compound	space group	functional	formation energy per atom [eV/atom]
cubic GeInNi	F$\bar{4}$3m	RPA@r2SCAN	-0.09
rhombohedral Co$_2$FeLa	R$\bar{3}$m	GGA-PBEsol	0.00